* MgGaAlSe3Te in P1: r2SCAN (remark: doubtful) CBM effective mass 0.61 m_e
* Cs2AgCuBr6 in I4/mmm: PBEsol (remark: without LO-TO splitting) maximum zone-center phonon frequency (no LO-TO splitting) 249 cm⁻¹
* V2Mn3CoGe2 in R3m, on the lattice of V2Mn3CoSn2: PBEsol (remark: doubtful: the average over energy may be far from the value at the Fermi level itself, and can even change the other way) density of states N(E) averaged over approximately EF ± 0.2 eV 0.413 states/eV per atom
* TiIr in Pmma: r2SCAN R(589 nm) 56.81 %, refractive index n (λ = 193 nm) 1.102
* Cs2NaAlI6 in P-3m1: LAK (remark: doubtful: it includes the strain energy of another functional's geometry) formation energy per atom -1.43 eV per atom
* CoAgAl5 in R3m: MVS magnetization M 0.13 μ_B/atom
* Mn2Co3Al in Cmmm, +1% [001] uniaxial strain, lateral dimensions fixed: PBEsol density of states N(E) averaged over approximately EF ± 0.2 eV 0.441 states/eV per atom, DOS spin polarization near EF 88.01 %, maximum local spin moment 2.659 μB, strain energy 1.003 meV atom⁻¹, uniaxial stress (+ tensile, − compressive) 3.023 GPa
* Rh2Al2Si in P-3m1: mBEEF density of states N(E) averaged over approximately EF ± 0.2 eV 0.374 states/eV per atom
* B2O3-I, starting from the P31 structure: LDA (remark: doubtful: it includes the strain energy of another functional's geometry) formation energy per atom -2.67 eV per atom [experiment: formation enthalpy = -1273.5 kJ/mol, or -2.6398 eV/atom (hexagonal, 298 K)]
* V3Cr3Ge2 in R32, -0.8% (0001) biaxial strain: OFR2 density of states N(E) averaged over approximately EF ± 0.2 eV 0.490 states/eV per atom
* CaVIrGe2 in I-4m2: PBEsol volume per atom 17.6 Å³ per atom
* ordered Hg0.6Zn0.4Te in Cm: PBEsol volume per atom 31.7 Å³ per atom